- solid C15H30N3S6Sb (SMILES CCN(CC)C(=S)[S][Sb]([S]C(=S)N(CC)CC)[S]C(=S)N(CC)CC), molecular solid, space group P21/c, 4 f.u. per primitive cell, ordered approximation to the disordered crystal: rev-vdW-DF2 lowest optical phonon frequency at Γ 19 1/cm
- solid Cu(C5H2F7N2)2 (C5H2F7N2 has SMILES N=C(C(F)=C([NH-])C(F)(F)F)C(F)(F)F), molecular solid, P-1, 4 f.u. per primitive cell: rev-vdW-DF2 lowest optical phonon frequency at Γ 18 1/cm